compound, symmetry, theory, Zr 4d electron count per atom (filled states), occupied Zr 4d band center relative to the Fermi level [eV], Co 3d electron count per atom (filled states), occupied Co 3d band center relative to the Fermi level [eV], Ge 4s electron count per atom (filled states), occupied Ge 4s band center relative to the Fermi level [eV]
Zr2CoGe2, C2/m, DFT-r2SCAN, 3.1, -2.29, 7.9, -2.21, 1.3, -9.52